Simulation summary

| formula | case | method | carbon 2p content of the orbital containing the added electron in the fragmented negative ion [%] | tungsten 5d content of the orbital containing the added electron in the fragmented negative ion [%] | oxygen 2p content of the orbital containing the added electron in the fragmented negative ion [%] | tungsten 6s content of the orbital containing the added electron in the fragmented negative ion [%] | fraction of the fragmented anion's excess-electron orbital lying outside the occupied free-atom shells [%] | root-mean-square (RMS) radius of the attached electron's orbital in the fragmented anion [Å] |
|---|---|---|---|---|---|---|---|---|
| gaseous W(CO)5(CNMe) | name: pentacarbonyl(methyl isocyanide)tungsten | ωB97M-V//ωB97X-D3(BJ) | 45 | 20 | 19 | 4 | 7 | 2.2 |